DFT results

PET-OMAD-S (machine-learned potential) predicts that NbMoN₂ (Pmma, orthorhombic) has an energy relative to the P-3m1 order with 25% unlike pairs of -13.88 meV/atom.
PBE gives TaNbN₂ (P6̄m2, hexagonal) (P-6m2 order with 50% unlike pairs) (remark: doubtful: it includes the strain energy of another functional's geometry) an energy relative to the P-3m1 order with 25% unlike pairs of -0.030 meV/atom.
SevenNet-l3i5 (machine-learned potential) predicts that ZrMoN₂ (P3̄m1, trigonal) (P-3m1 order with 62% unlike pairs) has an energy relative to the P-3m1 order with 25% unlike pairs of -21.03 meV/atom.
rev-vdW-DF2 predicts that PtSSe (P3̄m1, trigonal) (P-3m1 order with 12% unlike pairs) (remark: doubtful: it includes the strain energy of another functional's geometry) has an energy relative to the P-3m1 order with 25% unlike pairs of -4.827 meV/atom.
MACE-MPA-0 (machine-learned potential) gives Pt₂SSe₃ (P3m1, trigonal) (remark: doubtful: it includes the strain energy of another functional's geometry) an energy relative to the P-3m1 order with 25% unlike pairs of -0.911 meV/atom.
LDA predicts that HfZr₃N₄ (P6̄m2, hexagonal) (remark: doubtful: it includes the strain energy of another functional's geometry) has an energy relative to the P-3m1 order with 25% unlike pairs of 0.075 meV/atom.